We ran PET-MAD-S 1.6 (machine-learned potential) on the titanium tin selenide TiSnSe4 [Imma, orthorhombic] ((001) biaxial strain, ε = -0.75%) and found that its average volume per atom is 25 Å^3/atom.
When orthorhombic perovskite barium titanate is calculated with PBE, the distance from oxygen to the furthest atom in its first coordination sphere is 2.005 Å.
We ran PBE+U on the nickel gallium oxide Ni2GaO4 [Fd-3m, cubic] and found that its unit-cell parameter a is 8.326 Å.
When ordered IrPtGe0.5Si1.5 [Pm, monoclinic] (+1% strain applied along the [100] axis) is calculated with r2SCAN, the D(E) averaged from about 0.2 eV below to about 0.2 eV above EF is 0.133 states/eV per atom, the ΔE vs. the undeformed cell is 1.566 meV atom⁻¹ and the uniaxial stress (tension positive) is 3.337 GPa.